Calculated properties

Calculations on In incorporated on the Sn sublattice in SnSb₂Se₂Te₂ (R3m) (1 in 4) with r2SCAN+rVV10 yield a substitution energy of -0.13 eV. Calculations on Bi incorporated on the Cd sublattice in cadmium tin sulfide (CdSnS₃) (R-3) (1 in 6) with SCAN (remark: doubtful: it includes the strain energy of another functional's geometry) yield a substitution energy of 1.61 eV. Calculations on As incorporated on the Te sublattice (next to 3 Bi) in a sheet of GeBi₂Te₄ (1 in 16) with PET-OMat-S (machine-learned potential) yield a substitution energy of 0.50 eV. Calculations on Y substituting for Hf (site 1 of 2) in Hf3ZrS8 (P-3m1) (1 in 9) with r2SCAN+rVV10 yield a substitution energy of 0.62 eV. With PET-OMat-S (machine-learned potential), we obtain for B substituting for C in SnSi3C4 (P-43m) (1 in 16) a substitution energy of 1.24 eV. With DFT (LDA), we obtain for Al incorporated on the Hg sublattice in ordered Hg₀.₅Zn₀.₅S₀.₅Te₀.₅ (R3m) (1 in 7) (remark: doubtful: it includes the strain energy of another functional's geometry) a substitution energy of -0.81 eV. Calculations on Pb incorporated on the Al sublattice in molybdenum aluminum boride (MoAlB) (C2/c) (1 in 10) with vdW-DF-cx (remark: doubtful: it includes the strain energy of another functional's geometry) yield a substitution energy of 3.21 eV. With DFT-PBEsol, we obtain for Sb substituting for Ge in GeSi3 (Pmc21) (1 in 8) a substitution energy of 0.98 eV.